Simulation summary

TiMo (P4/mmm, #123) | revTPSS | volume 16 Å³/atom